Cl$_{2}$ adsorbed on silicon (100)-(2×1) terminated with one Cl per dimer atom, coverage 0.85 per nm², intact by RPBE-D3//r2SCAN+rVV10 (remark: not checked against measurements; at best metastable, as a reacted form is lower in r2SCAN+rVV10) => ΔE$_{ads}$ (negative means binding) -0.14 eV
AlMe2(OiPr) adsorbed on Si0.5Ge0.5(100)-(2×1), with one H on each dimer atom, coverage 0.82 per nm², intact by r2SCAN+rVV10 (remark: one random arrangement of the alloy; at best metastable, as a reacted form is lower in r2SCAN+rVV10) => net atoms-in-molecules (Bader) charge on the adsorbate -0.01 e, vacuum level shift upon adsorption 0.29 eV
alpha-quartz silicon dioxide, Al-on-Si substitution next to an interstitial H atom, charge -1, spin 1/2, about C1 symmetry, nucleus: Si with 4 O at 1.57 to 1.63 Å, 3.52 Å from the atom with the most spin by PBEsol on HSE06 geometries (remark: this charge is never the stable one; the isotropic part lacks core polarization) => isotropic hyperfine interaction with the ²⁹Si nucleus -8.31 MHz, ²⁹Si anisotropic hyperfine parameter b (with A∥ = a + 2b) -0.82 MHz
Ru(OH)* → RuO* + H* on Ru(0001) by optB88-vdW//rev-vdW-DF2 (remark: the same calculation in rev-vdW-DF2 missed its lab check) => activation energy from the adsorbed reactant 1.34 eV
cubic gallium(III) arsenide, Cr-on-Ga substitution, net spin 2 μB at charge +1 and 3 μB at charge 0 by HSE (remark: may be a broken-symmetry spin state; such barriers missed their lab check, and real ones can be far lower) => activation barrier for capture of an electron at charge +1, Marcus model 2.36 eV, classical hole trapping barrier from configuration-coordinate potential energy curves, defect charge 0 before capture 0.01 eV, nonradiative hole capture barrier in the Marcus approximation, charge state 0 before capture 0.01 eV
H interstitial in amorphous In-Ga-O (In:Ga = 1:5) by DD-PBE0 (remark: a learned potential made the glass; not checked against measurements; some of its traps are shallow in r2SCAN, and may ionise in a larger cell) => s.d. over sites of ΔE(hydride → OH next to two trapped electrons) for q = -1 0.32 eV
amorphous multicomponent oxide with In, Ga and Zn cations in a mole ratio of 4:2:3, In atom (bonded to 6 O at 2.09 to 2.25 Å) (the higher in coupling of 2 such), defect-free, quenched sample 2 by r²SCAN (remark: such values missed their lab check, which had only other elements; a learned potential made the glass; the sign means little, as η is near 1) => nuclear quadrupole interaction constant C_Q(¹¹⁵In) 199 MHz, asymmetry parameter η of the electric field gradient tensor 0.95
Si–H bond cleavage in SiHF$_{2}$-H by HF$_{2}$⁻ in aqueous solution, 3 further explicit waters, etchant at 1 mol/L, associative path by LC-ωPBE-D3(BJ)/SMD//B3LYP-D4 (remark: this method missed its lab check) => Gibbs free energy of the reactant complex relative to the separated reactants at 25 °C 31.3 kJ mol⁻¹, Gibbs free energy of the first intermediate (adduct) relative to the separated reactants at 25 °C -4.0 kJ mol⁻¹, free energy of intermediate 2 (an adduct) with respect to the isolated reactants at 25 °C 27.0 kJ mol⁻¹, Gibbs energy of the third transition state relative to the separated reactants (Si-H breaks and H transfer, 25 °C) 38.5 kJ/mol, G(product complex) − G(separated reactants) at 25 °C -109.2 kJ mol⁻¹
W on Se's site beside a vacancy of Se in the same plane in free-standing monolayer 2H-WSe2 by r2SCAN+rVV10 + spin-orbit coupling (remark: such values missed their lab check) => (1−/0) defect level above the top of the valence band 1.17 eV, (1−/0) defect level below the bottom of the conduction band 0.24 eV, CTL (0/-1) w.r.t. vacuum -3.92 eV
(11-23)[1-100] symmetric tilt grain boundary in AlB2-type TiB2 by RPBE (remark: not checked against measurements) => interfacial energy of the grain boundary 2.985 J m-2
Ni adatom on a free-standing 1T-PtSe$_{2}$ monolayer containing a single top-layer Se vacancy by RPBE on r2SCAN+rVV10 geometries (remark: the same calculation in r2SCAN+rVV10 missed its lab check) => binding energy at the most stable site, relative to the free atom (positive = bound) 3.82 eV, ΔE$_{TS}$ for atom permeation, referenced to the gas-phase atom -2.44 eV
the Si adatom on Si-terminated C49 TiSi2(110), top atoms shifted to the lowest form found in the cut's own cell by GGA-PBEsol (remark: the same calculation in r2SCAN missed its lab check on pure metals' adatoms; its lowest form is 2 × Si vacancy plus 3 × Si adatom; a lower form of the defect may exist; uses lower magnetic states in which it wasn't relaxed; another, rearranged cut of this plane is lower; this form of the face wouldn't be stable in equilibrium) => activation energy for migration along [001] 1.09 eV, transition-state energy relative to the unreconstructed defect for migration along [001] 0.34 eV
isolated neutral Cl–Hf atom pair, lowest electronic state found, spin-unrestricted by scalar-relativistic r2SCAN => net unpaired electron count at an internuclear distance of 0.3 Å 1, net unpaired electron count at an internuclear distance of 0.35 Å 1, net unpaired electron count at an internuclear distance of 0.4 Å 1, net unpaired electron count at an internuclear distance of 0.45 Å 1, net unpaired electron count at an internuclear distance of 0.5 Å 1, net unpaired electron count at an internuclear distance of 0.6 Å 1
isolated neutral Cr–Ga atom pair, lowest electronic state found, spin-unrestricted by scalar-relativistic r2SCAN => ⟨S^2⟩ at 1.2 Å separation 3.92, ⟨S^2⟩ at 1.3 Å separation 3.99, ⟨S^2⟩ at 1.4 Å separation 4.07, ⟨S^2⟩ at 1.5 Å separation 4.18, ⟨S^2⟩ at 1.6 Å separation 8.98, ⟨S^2⟩ at 1.8 Å separation 9.13
gaseous C5H4 (SMILES [C]1C=CC=C1) by ωB97M-V//ωB97X-D3(BJ) (remark: not checked against measurements) => adiabatic ionization energy 8.56 eV
alpha-aluminum oxide in R$\bar{3}$c, C-on-Al substitution next to an Al monovacancy, charge 0, spin 1, about C1 symmetry by HSE (remark: the ground state is unsure) => total aluminum spin population -0.03 electrons, total carbon spin population 0.00 electrons, total oxygen spin population 2.03 electrons
SiO2 on Si3N4, added Cl atom (bonded to 1 Si at 2.02 Å; 1.0 Å into the amorphous SiO2 from the interface) at a Si dangling bond (backed by two N and one O) with added Cl (charge 0; 0.1 Å into the amorphous SiO2 from the interface) in a stack by HSE06 ΔSCF (remark: atoms' shifts narrowly missed their lab check; one small model of the interface) => Cl 2p3/2 BE vs. amorphous Si$_{3}$N$_{4}$ VBM (calibrated to one measured line) 197.79 eV
gas-phase ion-pair formation e⁻ + HfCp2(OH)2 → HfCp(OH)2⁺ + Cp⁻ + e⁻ by PBE0-D3(BJ)//ωB97X-D3(BJ) (remark: not checked against measurements) => 0 K thermochemical limit for the reaction 7.71 eV
asymmetric 53° grain boundary (-3 -15 1)/(-1 -15 3) in C49 ZrSi2 by r2SCAN + Landauer transport (remark: this method missed its lab check on pure metals' clean boundaries; a lower structure may exist) => RA 5.51 fΩ m², ⟨R⟩ for electrons impinging from the ($\bar{3}$ $\bar{1}$5 1) grain 60.2 %, ⟨R⟩ for electrons impinging from the ($\bar{1}$ $\bar{1}$5 3) grain 62.1 %, specific Landauer conductance (per unit area) 0.1110 ×10¹⁵ S/m²
bare Ge(100), with buckled dimers (p(2×2)), reaction B2H6 → B2H5* + H*, 1.28 nm² cell by rev-vdW-DF2//r2SCAN+rVV10 (remark: r2SCAN+rVV10 missed its lab check on barriers; a lower path may exist; other bonds change too) => energy barrier with respect to the adsorbed state 0.62 eV, apparent barrier (transition state vs. separated reactants) 0.30 eV
zinc-blende gallium antimonide, Ru-on-Ga substitution by r2SCAN+rVV10 with HSE06 band edges (remark: an unsure finite-size correction; unreliable, as a larger cell changes the relaxation energy greatly) => Franck-Condon shift d$_{FC}$ for capture of an electron by a center of charge +1 0.17 eV, average phonon energy ⟨ħω⟩ for electron trapping at a defect of charge +1 17 meV
the gas-phase dissociation InCl3⁻ → InCl2⁻ + Cl by ωB97M-V//ωB97X-D3(BJ) (remark: not checked against measurements) => dissociation energy at 0 K 2.81 eV
gas-phase dissociative ionization e⁻ + BHMeCl → BHCl + CH3⁺ + 2 e⁻ by CCSD(T)//ωB97X-D3(BJ) (remark: not checked against measurements) => 0 K thermochemical limit for the reaction 14.27 eV
N$_{2}$O adsorbed on the W(110) surface by RPBE//rev-vdW-DF2 (remark: the same calculation in rev-vdW-DF2 missed its lab check on binding energies; some starts fell apart, so it may be short-lived) => ΔG$_{ads}$ (harmonic approximation, 200 °C, 10 Pa) 0.82 eV, ΔG$_{ads}$ (harmonic approximation, 300 °C, 10 Pa) 1.03 eV, ΔG$_{ads}$ (harmonic approximation, 400 °C, 10 Pa) 1.25 eV
CrB-type tantalum monoboride, (101) top surface, current in that plane and perpendicular to [10-1], single crystal with fully diffuse surfaces by r2SCAN + a Boltzmann size-effect model (remark: not checked against measurements; its bulk resistivity comes from a calculation that missed its lab check) => ρ$_{film}$ (5 nm, 295 K) 18.2 μΩ cm, ρ$_{film}$ (10 nm, 295 K) 13.5 μΩ cm, ρ$_{film}$ (20 nm, 295 K) 10.8 μΩ cm
amorphous In-Ga oxide (In:Ga = 2:1), O atom (bonded to 2 In and 1 Ga; 3.05 Å from the defect) at an O vacancy holding one H (charge -1; as H on metal; the missing O was bonded to 2 In and 1 Ga; nearest metals In at 1.8 Å, In at 2.2 Å, Ga at 2.9 Å, Ga at 3.2 Å and Ga at 3.2 Å) by r²SCAN (remark: not checked against measurements; a learned potential made the glass; it may ionize in a larger cell; metals trap two of the electrons, and in HSE06 such forms are almost never as stable as charge +1; without the cell's charged background, about 0.2 eV higher per unit of positive charge; with the core hole its sign may differ) => initial-state O 1s core-level shift (CLS) from the mean O binding energy in the defect-free film -0.14 eV, O 1s binding energy shift in the initial-state approximation, relative to the same atom without the defect 0.23 eV
cubic magnesia in Fm$\bar{3}$m, B-on-Mg substitution, charge 0, spin 1/2, about C3v symmetry, nucleus: O with 6 Mg at 2.04 to 2.13 Å, 4.18 Å from the atom with the most spin, mean of 6 alike by r2SCAN on HSE06 geometries => C$_{Q}$(¹⁷O) -0.23 MHz, spin density integrated over the atom's Voronoi cell 0.003 electrons
an isolated pair of neutral Fe and Ge atoms, lowest electronic state found, spin-unrestricted by scalar-relativistic MP2 (remark: unlike r2SCAN's) => net unpaired electron count at an internuclear distance of 1.8 Å 6
the reaction Sc(CH3NC(CH3)NCH2)(Me-amd)2* → Sc(Me-amd)2* + CH3NC(CH3)NCH2* on Al/Sc-terminated Al3Sc(111), Me-amd: N,N'-dimethylacetamidinate by rev-vdW-DF2 (remark: this method puts whole depositions too far uphill) => surface reaction energy ΔE, each adsorbate in its own cell -0.30 eV
loss of one N atom from adsorbed CH$_{3}$N to the surface, forming CH$_{3}$* and N*, on Si-terminated MoSi$_{2}$(112) in the tetragonal phase by rev-vdW-DF2 (remark: not checked against measurements; the surface itself rearranges) => surface reaction energy ΔE, each adsorbate in its own cell -0.69 eV
gas-phase dissociative ionization e⁻ + TiMeF2 → TiF2⁺ + CH3 + 2 e⁻ by B2GP-PLYP-D3(BJ)//ωB97X-D3(BJ) (remark: not checked against measurements) => 0 K thermochemical limit for the reaction 10.60 eV
O_i at the Σ5 (210)[001] STGB in NiAl (CsCl type), 1.36 solute atoms per nm² by r²SCAN => shortest oxygen-aluminum distance 1.87 Å, O solute Bader net charge -1.87 e, extra boundary-normal displacement of the grains compared with the clean boundary (positive = expansion) 0.09 Å